Computed values

crystal  space group  functional  mean electron mass [electron masses]
PbGe2Te2Se  P1, #1  PBEsol  0.27